First-principles data

O_i near the a-Al2O3/1L-MoS2 interface, 2.1 Å into the amorphous Al2O3 from interface 1, bonded to 1 Al + 1 O at charge +2, bonded to 2 Al + 1 H at charge -2, Fermi level at the VBM of monolayer MoS2, against O2 molecules; HISS (remark: one site in one model; includes a wider rearrangement of the stack; not converged with the cell's size; an unsure charge correction; not checked against measurements); defect formation energy in charge state +2: 0.14 eV
aqueous cleavage of the Si-C bond of Si(OH)F2-CH2SiH3 (a cluster model of SiC or SiCO) by F⁻ with NH4⁺, reactants plus 3 explicit H2O, preformed etchant complex conc. 1 M, associative mechanism; r2SCAN-D4/SMD//B3LYP-D4 (remark: this method missed its lab check; the change with temperature is unreliable; B3LYP-D4 and ωB97M-V disagree, so the saddle may be misplaced); base-10 logarithm of the per-bond Eyring rate in s⁻¹ at 80 °C and a pre-associated etchant concentration of 1 mol L⁻¹: -6.9
Si–N bond scission by N(CH3)4⁺/OH⁻ in water for the Si(NHSiH3)(NH2)2-NHSiH3 cluster model of silicon nitride, reactants plus 3 explicit H2O, preformed etchant complex conc. 1 M, associative mechanism; ωB97M-V/SMD//B3LYP-D4 (remark: this method missed its lab check); G_rel of the product complex (25 °C, reference: infinitely separated reactants): -30.7 kJ/mol
cyclo[CH(O)CHCHCHCHCH]* decomposition to C6H6* and adsorbed atomic oxygen on the (100) surface of rhodium; RPBE//rev-vdW-DF2 (remark: not checked against measurements); reaction energy with each species adsorbed separately: -1.20 eV